Computed values

At the HSE06 (relaxed in HSE06) level, F_i defect in amorphous In-Ga oxide, cation ratio In:Ga = 2:1 (fluoride site at q = -1, bond lengths F–Ga 2.07 Å, F–In 2.24 and 2.29 Å, Fermi level at the CBM, relative to ½F2) (remark: a learned potential made the glass; not checked against measurements; one site in one model) shows a defect formation energy, q = -1 of -2.00 eV.